## Sr3Na3P2Sb [P31m, #157]
HSE06 results
calculated maximum gap around the Fermi energy: 1.524 eV
calculated energy of the lowest unoccupied state relative to the highest occupied state: 1.524 eV

## Ga2In3As4Sb [Cm, #8], neutral arsenic vacancy (V(As)) (site 3 of 4), periodic cell with 30 atoms
HSE06 results
calculated maximum gap around the Fermi energy: 0.755 eV
calculated energy of the lowest unoccupied state relative to the highest occupied state: 0.000 eV